formula & space group & case & functional & lowest zone-center optical phonon frequency (negative if imaginary) [cm-1] & direction-averaged optical dielectric constant & direction-averaged n(0) \\
\hline
PbCd3Se3Te & Pmm2 & +3% biaxial strain in the (010) plane, other dimensions held & PBEsol & 29.13 & 7.874 & 2.806 \\